Simulation summary

With MACE-MPA-0 (machine-learned potential), we obtain for Cu2CdGeSeTe3 [Cm] (-0.75% equibiaxial strain in (001)) a lowest optical phonon at the zone centre (negative if imaginary) of 45.26 cm⁻¹.